DFT results

LiTaIrGa intermetallic in F4̄3m | r2SCAN50 | calculated band gap Eg: 3.67 eV